Simulation summary

## Sr2Ca3LaTe6 in C2/m
r²SCAN+rVV10 results
elastic tensor component C<sub>11</sub>: 96.6 GPa
elastic tensor component C<sub>12</sub>: 14.1 GPa
elastic tensor component C<sub>13</sub>: 16.4 GPa
elastic tensor component C<sub>22</sub>: 75.4 GPa
elastic tensor component C<sub>23</sub>: 39.5 GPa
elastic tensor component C<sub>33</sub>: 72.3 GPa

## C<sub>15</sub>H<sub>9</sub>N<sub>3</sub>O<sub>2</sub> in P-1, #2
r²SCAN+rVV10 results
density of states effective mass for electrons: 5.2 m_e
electron effective density of states (Nc) at 300 K: 3e+20 per cm³
energy separation to the next conduction band: 0.09 eV
hole effective mass: 5.8 m_e
density-of-states mass m<sub>d</sub>* for holes: 7.6 m_e
valence band effective density of states N<sub>v</sub> at 300 K: 5.2e+20 per cm³

## Mg<sub>2</sub>NF in R-3m, #166
r²SCAN shifted to the HSE06 gap results
ordinary index n<sub>o</sub> at 589 nm (E ⊥ c): 1.95
refractive index n<sub>c</sub> at 589 nm: 1.94

## Cr<sub>2</sub>Ta<sub>2</sub>O<sub>11</sub> in R-3m, #166
r²SCAN+rVV10 results
mean Bader charge on chromium atoms: 2.24 e
mean Bader charge on tantalum atoms: 3.11 e
mean Bader charge on oxygen atoms: -0.97 e

## Y<sub>3</sub>Mg<sub>3</sub>IrCuZn in P-6, #174
r2SCAN meta-GGA results
density of states at the Fermi energy including spin-orbit interaction: 0.84 per eV per atom
cohesive energy E<sub>c</sub> including the spin-orbit interaction: 3.66 eV per atom

## Mg<sub>4</sub>CuAu<sub>2</sub> in R-3m, #166
r2SCAN meta-GGA results
remark: metallic, and in good metals electrons carry most of the heat
B/G: 2.24
longitudinal wave velocity: 4.04 km s⁻¹
transverse wave speed c<sub>T</sub>: 2.14 km s⁻¹
average sound velocity: 2.39 km s⁻¹
Debye temperature: 270 K
κ<sub>min</sub>: 0.66 W/m·K

## Pu<sub>3</sub>Zn<sub>22</sub> in I4<sub>1</sub>/amd, #141
r2SCAN meta-GGA results
heat of formation: -0.2 eV per atom

## ReSbOF<sub>10</sub> in Cmmm, #65
r²SCAN+rVV10 results
calculated direct band gap: 2.94 eV
calculated fundamental gap including spin–orbit effects: 2.88 eV